First-principles data

* Hf$_5$Al$_3$N (P6$_3$/mcm), Ni at infinite dilution: r2SCAN (remark: it replaces Hf; with a chemical potential of -0.28 eV for the replaced atom) ΔH$_{sol}$ (elemental solute reference) -0.27 eV
* Ti$_3$VN$_4$ (Pm-3m), dilute oxygen replacing nitrogen ($\mathrm{O_{N}}$): r2SCAN (remark: with a chemical potential of -2.14 eV for the replaced atom) ΔH$_{sol}$ (elemental solute reference) -3.95 eV
* Ba$_2$ZrRuO$_6$ (Fm-3m), Cr at infinite dilution: r2SCAN (remark: it replaces Ru; with a chemical potential of -1.92 eV for the replaced atom) ΔH$_{sol}$ (elemental solute reference) -5.27 eV
* NiGe$_2$ (Cmce), P at infinite dilution: r2SCAN (remark: it replaces Ge; with a chemical potential of 0.0 eV for the replaced atom) ΔH$_{sol}$ (elemental solute reference) 0.12 eV
* BaNb4O6 (P4/mmm), dilute Cu solute: r2SCAN (remark: it replaces Nb; with a chemical potential of -0.21 eV for the replaced atom) ΔH$_{sol}$ (elemental solute reference) 2.63 eV
* RhTe (P6$_3$/mmc), Ga at infinite dilution: r2SCAN (remark: it replaces Te; with a chemical potential of -0.73 eV for the replaced atom) ΔH$_{sol}$ (elemental solute reference) -1.20 eV
* Y4C5 (Pbam), dilute Fe solute: r2SCAN (remark: it replaces C; with a chemical potential of -0.58 eV for the replaced atom) ΔH$_{sol}$ (elemental solute reference) 2.47 eV
* hcp Zr, Sn at infinite dilution: r2SCAN (remark: it replaces Zr) ΔH$_{sol}$ (elemental solute reference) -1.32 eV, dissolution enthalpy under solute-saturated conditions 0.37 eV, volume difference relative to the pure host -4.2 Å³ per solute atom, E$_{bind}$ of the solute with its most strongly bound neighboring vacancy 0.12 eV
* Ni$_3$Rh$_3$S$_8$ (R-3m), V at infinite dilution: r2SCAN (remark: it replaces Ni; with a chemical potential of -0.58 eV for the replaced atom) ΔH$_{sol}$ (elemental solute reference) -2.54 eV
* C54 TiSi$_2$ (Fddd), Sb at infinite dilution: r2SCAN (remark: it replaces Si; with a chemical potential of 0.0 eV for the replaced atom) ΔH$_{sol}$ (elemental solute reference) 1.10 eV
* Ca$_5$Ir$_3$O$_{12}$ (P-62m), Al at infinite dilution: r2SCAN (remark: it replaces Ir; with a chemical potential of -1.1 eV for the replaced atom) ΔH$_{sol}$ (elemental solute reference) -6.16 eV
* Fe$_2$Al$_3$Si$_3$ (P2$_1$/c), dilute boron replacing silicon ($\mathrm{B_{Si}}$): r2SCAN (remark: with a chemical potential of 0.0 eV for the replaced atom) ΔH$_{sol}$ (elemental solute reference) 0.40 eV
* bct In, Mn at infinite dilution: r2SCAN (remark: it replaces In) ΔH$_{sol}$ (elemental solute reference) 0.42 eV, dissolution enthalpy under solute-saturated conditions 0.62 eV, volume difference relative to the pure host -14.0 Å³ per solute atom, impurity magnetic moment 4.4 μ_B
* Ta$_3$GaC$_2$ (P6$_3$/mmc), Rh at infinite dilution: r2SCAN (remark: it replaces Ga; with a chemical potential of -0.29 eV for the replaced atom) ΔH$_{sol}$ (elemental solute reference) 0.65 eV
* fluorite-type AuAl$_2$, Si at infinite dilution: r2SCAN (remark: it replaces Au; with a chemical potential of -1.45 eV for the replaced atom) ΔH$_{sol}$ (elemental solute reference) -0.18 eV
* La5Ir2 (C2/c), dilute Ga solute: r2SCAN (remark: it replaces Ir; with a chemical potential of -2.08 eV for the replaced atom) ΔH$_{sol}$ (elemental solute reference) -1.20 eV